Computed values

* wurtzite AlN in P63mc, Mg on Al's site, charge -1: DFT-PBEsol separation between the magnesium atom and each of its 3 nearest nitrogen atoms 2.01 Å, Mg–N bond-stretching stiffness for each of the 3 N atoms closest to Mg 6.7 eV/Å², 4th shortest Mg–N interatomic distance 2.05 Å, spring constant along the line from magnesium to the 4th closest nitrogen atom 5.3 eV/Å²